| Crystal | Symmetry | System | Functional | Remark | Result |
|---|---|---|---|---|---|
| CdC₄N₂H₄Cl₂ | C2/m, No. 12 | H vacancy | r2SCAN+rVV10 with HSE06 band edges | - | ZPL for capture of a valence-band hole (initial charge state 0) 2.50 eV; reorganisation energy λ for hole capture by a centre of charge 0 2.64 eV |
| Rb₂AgAs₃Se₆ | P2₁/c, No. 14 | Ag on the As site, on the 4e position, fractional coordinates 0.28, 0.09, 0.65 | r2SCAN+rVV10 with HSE06 band edges | - | spectral width of the emission at room temperature (h⁺ capture, initial q = -2) 0.26 eV |
| C₆H₆CdN₁₀O₂S(101) | P-1, No. 2 | terminated by 2 O (out of C₂H₂O₂N) over S (out of NS), N (out of NS), N, HN₂, C₂H₂N (out of C₂H₂O₂N) and CHN, from the bulk band edges | r2SCAN+rVV10 | - | valence band maximum below the vacuum level 6.74 eV |
| Ag₂HgGeS₄ | Pc, No. 7 | Ge on the Hg site, Δμ at the growth limit of lowest defect ΔH_f | r2SCAN with HSE06 band edges | further charges may be stable | formation energy for E_F in the middle of the band gap 0.56 eV |
| Sn₀.₉₅₂Mo₀.₀₄₈S₂ | P-3m1, No. 164 | randomly substituted solid solution | r2SCAN+rVV10 | - | mean magnitude of m_s(Mo) inside atomic spheres 1.21 μB |
| dysprosium oxysulfide (Dy₂O₂S) | P-3m1, No. 164 | neutral O vacancy, O-rich | r²SCAN | - | unrelaxed E_form 6.95 eV; change in total magnetic moment excluding 4f moments 0.0 μB |
| platinum tetrafluoride (PtF₄) | Fdd2, No. 43 | - | r²SCAN | - | spin-orbit-corrected cohesive energy E_coh 3.20 eV/atom |
| SnGe7Te8 | R3m | (01-15) surface, ending in 4 Te over 4 Ge, from the bulk band edges | r2SCAN+rVV10 | - | electron affinity (EA) 4.09 eV |